Task: estimate the PBEsol result for Pt2Zr2Ca in I4/mmm, no. 139.
Answer: elastic constant C33 148.8 GPa, elastic constant C44 29.91 GPa, Poisson's ratio (Hill average) 0.357, longitudinal speed of sound in a polycrystal 4.282 km/s, transverse speed of sound in a polycrystal 2.019 km/s and elastic Debye temperature 239.4 K

Q: What does PBEsol give for CuMn2InS4 in I-42m?
A: The bulk modulus is 68 GPa.

Q: What does rev-vdW-DF2 give for Rh2LaAsP in I4mm, no. 107?
A: The volume is 18.5 Å³ per atom.

Q: What does PET-MAD-S 1.6 (machine-learned potential) give for Zn4AuZr in P6/mmm, no. 191 (under biaxial strain of +1.6% in the (11-20) plane, other dimensions fixed)?
A: The energy relative to the unstrained cell is 5.972 meV/atom and the mean in-plane stress, positive in tension is 3.649 GPa.

Q: What does r²SCAN+rVV10+SOC give for C3BrN in P2_1/m, no. 11 (remark: doubtful: it relaxed to a cell whose proportions differ from the given one's by over 8%)?
A: The energy of formation is 0.70 eV per atom.

Task: estimate the PBEsol result for Zn2Cu2LaBa in P-3m1, no. 164.
Answer: volume 22.9 Å³ per atom

Q: What does PBEsol give for GaFe2Y2 in Immm, no. 71?
A: The theoretical band gap is 0.00 eV.

Q: What does HSE06 give for GdSiO in C2/m, no. 12 (-2% uniaxial deformation along [11-20])?
A: The theoretical band gap is 1.07 eV.